Calculated properties

* Cu4K2LiNaSe4 [C2/m]: rVV10 (remark: doubtful: it includes the strain energy of another functional's geometry) formation energy per atom -0.66 eV per atom
* AsBaNi [P-6m2]: r2SCAN meta-GGA formation energy per atom -0.82 eV per atom